Computed values

Within r2SCAN, CaTiTeO6 in P312, No. 149 is found to have an electron polaron level below the CBM of 1.20 eV, an electron self-trapping energy of 0.23 eV and an electron self-trapping energy at a metal or metalloid site of 0.23 eV.